Simulation summary

* germanium selenide, ultrathin sheet, isotropic in-plane strain of -0.5%: PBE+D3 (remark: doubtful) ionization potential (IP) 5.3 eV
* Bi3SbSe6, ultrathin sheet: HSE06 hybrid DFT (remark: doubtful) ionization potential (IP) 6.1 eV
* ordered W0.5Mo0.5STe, ultrathin sheet, isotropic in-plane strain of +2%: SCAN ionization potential (IP) 5.3 eV
* CaZnCl4, ultrathin sheet, isotropic in-plane strain of +0.75%: revPBE+D3 ionization potential (IP) 7.8 eV
* CaH4ZnO4, ultrathin sheet: optB88-vdW ionization potential (IP) 4.7 eV
* SnPt4Se10, sheet, +1% biaxial strain in its plane: DFT (PBE) ionization potential (IP) 5.5 eV
* germanium monoxide, ultrathin sheet, fixed NiO cell: HSE06 hybrid DFT ionization potential (IP) 5.9 eV
* Ga6TeSe2S3, ultrathin sheet, uniaxially strained by -1.6% along a shortest lattice vector: optB88-vdW (remark: doubtful) ionization potential (IP) 5.9 eV
* aluminum nitride, ultrathin sheet: r2SCAN meta-GGA ionization potential (IP) 5.5 eV
* lead(II) oxide, ultrathin sheet, fixed SnO cell: DFT (PBE) ionization potential (IP) 4.9 eV
* BiSbSe3, ultrathin sheet: DFT-LDA (remark: doubtful) ionization potential (IP) 5.8 eV
* SnNBr, ultrathin sheet: HSE06 hybrid DFT ionization potential (IP) 7.1 eV
* ordered W0.25Mo0.75O3, ultrathin sheet, isotropic in-plane strain of -2%: DFT (PBE) (remark: doubtful) ionization potential (IP) 8.5 eV
* indium monosulfide, ultrathin sheet, uniaxially strained by +1.2% along a shortest lattice vector: r2SCAN meta-GGA ionization potential (IP) 6.6 eV
* indium monoselenide, ultrathin sheet: PBEsol+D3(BJ) ionization potential (IP) 6.1 eV
* ordered W0.5Mo0.5S2, ultrathin sheet: DFT (PBEsol) ionization potential (IP) 5.7 eV